First-principles data

At the DFT (r2SCAN) level, an O atom (bonded to 3 In and 1 Ga; 2.99 Å from the defect) at interstitial H (charge +1; as a hydroxyl; nearest metals Zn at 2.5 Å, In at 2.6 Å, Zn at 2.6 Å, In at 2.8 Å and In at 3.0 Å) in low-density amorphous InGaZnO4 (4.75 g/cm³) (remark: not checked against measurements; a learned potential made the glass; without the cell's charged background, about 0.2 eV higher per unit of positive charge; with the core hole its sign may differ) shows an O 1s BE shift (initial state only) vs. mean O BE of the defect-free film of -0.17 eV and a defect-induced initial-state shift in the O 1s binding energy of the same atom of 0.13 eV.